formula	symmetry	functional	remark	direction-averaged hole mass mh (harmonic mean) [m_e]
MnGa₂S₃O	P1, triclinic	DFT (PBEsol)	doubtful	1.681